First-principles data

When the reaction [C6H5N]H* + HfCl4 → [C6H5N]HfCl3* + HCl at a full inhibitor layer of aniline (bound by aniline → C6H6N* + ½ H2; 2.0 per nm²) on clean cobalt (0001) surface (1.47 nm² periodic slab model) is calculated with r²SCAN+rVV10 (remark: not checked against measurements; the separated products may be too high), the overall energy change of reaction from isolated reactants to isolated products is -0.37 eV.